Simulation summary

* amorphous SiO2 with 4.1 OH per nm², bis(cyclopentadienyl)dimethylhafnium adsorbed on a full inhibitor layer of trimethoxy(propyl)silane (bound by Si(nPr)(OMe)3 + H* → SiC5H13O2* + CH4O; 2.8 per nm²), 1.45 nm² cell, gas at 10 Pa: transition-state theory on HSE06-D3(BJ)//r2SCAN+rVV10 (remark: not checked against measurements; one patch of a glass that a learned potential made; the slab has a lower form; with estimated vibrations) log10(θ) at adsorption-desorption equilibrium for the intact molecule, 250 °C, reactions ignored -8.6